formula  symmetry  case  method  remark  E_vac − E_VBM [eV]
Na3Ca3InP4  P63mc  (21-30) surface, ending in Na (out of NaCa) over Ca, Na (out of NaInP), P, P, NaCa, P, InP (out of NaInP), Ca (out of NaCa) and NaCa, from the bulk band edges  HSE06 hybrid DFT  -  2.82
MnV2O6  C2/c  (100) surface, ending in O over O, V and O, from the bulk band edges  HSE06 hybrid DFT  -  8.57
(101)-oriented tetragonal MgBeS2 surface  I-42d, tetragonal  terminated by a half-occupied layer of S over Mg, from the bulk band edges  r2SCAN meta-GGA  -  6.59
Bi2O(SO4)2  P-1  (001) surface, ending in O over O and O, from the bulk band edges  HSE06 hybrid DFT  -  8.62
(001)-oriented orthorhombic BaCu(PO4)F surface  P212121, orthorhombic  terminated by BaO over O, from the bulk band edges  r2SCAN meta-GGA  -  4.54
(10-11)-oriented hexagonal CsNiI3 surface  P63/mmc, hexagonal  terminated by Cs (out of CsI) over 2 I, Ni, 2 I, CsI and Ni, from the bulk band edges  HSE06 hybrid DFT  -  5.18
(100)-oriented tetragonal CaCuF4 surface  I4/mcm, tetragonal  terminated by 2 F over CaCu, from the bulk band edges  HSE06 hybrid DFT  -  9.87
(10-1)-oriented double perovskite Sr2TmSbO6 surface  -  terminated by O over O and O, from the bulk band edges  HSE06 hybrid DFT  4f levels left out  7.21
(001)-oriented chalcopyrite CdSiAs2 surface  -  terminated by a half-occupied layer of As over CdSi, from the bulk band edges  HSE06 hybrid DFT  -  5.52
(11-20)-oriented rhombohedral CdGaPS surface  R3m, rhombohedral  terminated by CdGaPS over CdGaPS, from the bulk band edges  r2SCAN meta-GGA  -  5.75
(001)-oriented triclinic Ba2AlS4 surface  P-1, triclinic  terminated by Ba over S, from the bulk band edges  r2SCAN+rVV10  -  3.87
Ag2HgSiS4  Pmn21  (110) surface, ending in Hg over S, from the bulk band edges  HSE06 hybrid DFT  -  5.99
CaO2  C2/c  (110) surface, ending in CaO over 2 O, from the bulk band edges  r2SCAN meta-GGA  -  4.87
BaP2O6  P21/c  (001) surface, ending in O over P, from the bulk band edges  HSE06 hybrid DFT  -  9.74
(11-20)-oriented rhombohedral Ca10Al6Ge9 surface  R-3m, rhombohedral  terminated by Ca over Ge, from the bulk band edges  r2SCAN meta-GGA  -  3.47
(10-11)-oriented rhombohedral In6WO12 surface  R-3, rhombohedral  terminated by InO2 over In, from the bulk band edges  r2SCAN meta-GGA  -  7.19
(110)-oriented monoclinic MgVN2 surface  P2/c, monoclinic  terminated by N over Mg, from the bulk band edges  HSE06 hybrid DFT  -  4.84
(101)-oriented orthorhombic AgPdGaO4 surface  Imma, orthorhombic  terminated by a half-occupied layer of Ga over Ag, from the bulk band edges  r2SCAN meta-GGA  -  5.37
(10-11)-oriented phenacite-type Zn2GeO4 surface  -  terminated by O over Zn, Ge, O, Zn (out of ZnO) and 2 O, from the bulk band edges  HSE06 hybrid DFT  -  8.66
(10-10)-oriented hexagonal CaGa2As2 surface  P63/mmc, hexagonal  terminated by Ga (out of GaAs) over As (out of GaAs) and Ca, from the bulk band edges  r2SCAN meta-GGA  -  2.92
(0001)-oriented rhombohedral CaMoF6 surface  R-3, rhombohedral  terminated by Ca over 3 F, from the bulk band edges  HSE06 hybrid DFT  -  7.64
(100)-oriented half-Heusler DyNiBi surface  -  terminated by Ni over DyBi, from the bulk band edges  r2SCAN meta-GGA  4f levels left out  3.74
(001)-oriented monoclinic CaCuCrS3 surface  P21/m, monoclinic  terminated by S over S and Cr, from the bulk band edges  r2SCAN meta-GGA  -  5.15
(110)-oriented triclinic Ag3FeF8 surface  P1, triclinic  terminated by Ag over F, from the bulk band edges  r2SCAN meta-GGA  -  6.98